Calculated properties

Compound, Space group, Theory, Remark, Formation energy [eV per atom]
In2Sb2Te3Se3, Pm, HSE06+D3(BJ), -, -0.33
Na4PdPtSe4, Cm, WC, doubtful: it includes the strain energy of another functional's geometry, -0.79